GaZnNb in P4/nmm, (100) facet, 9.2 Å thin film by rMS-RPBEl => density of states within about 0.2 eV of the Fermi level 0.561 states/eV per atom
scandium sesquitelluride (Sc$_2$Te$_3$) in R$\bar{3}$c, (0001) facet, 9.9 Å thin film by HSE => ionization energy 6.00 eV
MoNb$_2$N$_3$ in P$\bar{6}$m2, neutral molybdenum vacancy (VMo), 48-atom cell, chemical potentials of the pure elements by GGA-PBEsol => defect formation energy -0.51 eV
Pd$_{25}$Zn$_2$Ta$_9$ in Cm, two dopants in close proximity by rev-vdW-DF2 (remark: doubtful: it includes the strain energy of another functional's geometry) => interaction energy of the pair (negative for attraction) 0.455 eV
tristrontium aluminate (Sr$_3$Al$_2$O$_6$) in I4/mmm, (101) facet, 7.4 Å thin film by HSE => ionization energy 5.51 eV
Al$_4$Pt$_2$Ru in R$\bar{3}$m, (11$\bar{2}$0) facet, 10.5 Å thin film by MS-PBEl => theoretical band gap 0.00 eV
WV$_6$Ge in Amm2, neutral germanium antisite on the vanadium site ($\mathrm{Ge_{V}}$) (site 3 of 4), 32-atom cell, chemical potentials of the pure elements by BEEF-vdW (remark: doubtful: it includes the strain energy of another functional's geometry) => defect formation energy 0.52 eV
PtPS in P2$_1$3, (110) facet, 8.2 Å thin film by HSEsol+SOC (remark: doubtful: it includes the strain energy of another functional's geometry) => surface energy 0.70 J/m2
SnZnRhIr in F$\bar{4}$3m, (110) facet, 11.0 Å thin film by r²SCAN => work function 4.91 eV
Al$_6$ZnAg$_3$ in P$\bar{3}$m1 by HSE03 => density of states within about 0.2 eV of the Fermi level 0.244 states/eV per atom
NiCoIn$_2$Sb$_2$ in R3m, (11$\bar{2}$0) facet, 4.3 Å thin film by GGA-PBEsol => work function 4.39 eV
HfNb4WC4 in P-1, neutral C vacancy (next to 2 Hf, 3 Nb and 1 W), 30-atom cell, from the pure elements by HSE (remark: doubtful: it includes the strain energy of another functional's geometry) => defect formation energy 1.73 eV
BiGaSnTe in R3m, sheet, 1 layer by HSE06+D3(BJ) => theoretical band gap 0.70 eV
Pt$_8$CaSrB$_2$ in P6/mmm, carbon at the boron position (CB), 25% C doping by r²SCAN => density of states within about 0.4 eV of the Fermi level 0.456 states/eV per atom
InGaSb2 in C222 by r²SCAN => density of states within about 0.4 eV of the Fermi level 0.399 states/eV per atom
AlTa$_2$ in I4/mcm, (101) facet, 5.9 Å thin film by HSE (remark: doubtful: it includes the strain energy of another functional's geometry) => surface energy 2.55 J/m2
ScTiCo2 in P4/mmm, (110) surface, 4.2 Å film by rMS-RPBEl (remark: doubtful) => net moment 0.09 μB/atom
Pb$_{11}$SnAg$_2$Ni$_6$ in Pm by LDA => theoretical band gap 0.00 eV
Al$_4$CuTi in I4/mmm, lithium at the copper position (LiCu), sublattice concentration 1/4 by r²SCAN => density of states within about 0.4 eV of the Fermi level 0.760 states/eV per atom
Sc2SnO2 in I4/mmm by r²SCAN => density of states within about 0.4 eV of the Fermi level 0.142 states/eV per atom
Ti$_8$Ge$_4$AlSnPb$_2$ in C2/m by r²SCAN => density 6.650 g/cm³, mean distance to the nearest neighbour 2.611 Å, lattice constant a 12.26 Å, lattice constant b 7.084 Å, lattice constant c 8.183 Å, β of the conventional cell 119.9 °
Cu$_4$PdY$_5$ in P4/mmm by r²SCAN+D3(BJ) => volume 20.5 Å³/atom
Ga$_4$Ir$_5$Ru in P4/mmm, (101) facet, 11.2 Å thin film by vdW-DF-cx => work function 4.51 eV
Al$_4$W$_2$Sc in I4/mmm, tin at the aluminum position (SnAl), sublattice concentration 1/16 by GGA-PBEsol => density of states within about 0.4 eV of the Fermi level 0.481 states/eV per atom
GaIn$_6$P$_3$Sb$_4$ in Cm by PET-MAD-S 1.6+D3(BJ) (machine-learned potential) => bulk modulus 52 GPa
AuSr$_2$N in P2$_1$/m, (110) facet, 8.9 Å thin film by HSE (remark: doubtful: it includes the strain energy of another functional's geometry) => surface energy 0.82 J/m2
Ti$_2$Hf$_3$C$_2$N$_3$ in Imm2, (010) facet, 6.7 Å thin film by GGA-PBEsol => work function 2.96 eV
orthorhombic diantimony trisulfide by r²SCAN+D3(BJ) => theoretical widest gap near the Fermi level 1.467 eV, theoretical gap between filled and empty levels 1.467 eV; vs experiment: band gap = 1.7 eV (orthorhombic, 300 K)
AuNdSb$_2$ in P4/nmm by GGA-PBEsol => volume 24.1 Å³/atom
Ag$_3$RbCs$_2$As$_2$ in R$\bar{3}$m by GGA-PBEsol => mean electronic relative permittivity 7.309, long-wavelength refractive index (mean over directions) 2.704
CoO$_8$Cl$_2$ in R$\bar{3}$, two-dimensional structure, 1 ML by r²SCAN+SOC => net moment 0.27 μB/atom
cation-ordered rocksalt trilithium niobate, cadmium at the lithium position (CdLi), sublattice concentration 1/12 by PBEsol+DMFT => largest lasting moment of a d shell in the paramagnet 0.794 μB, largest instantaneous moment of a d shell 1.504 μB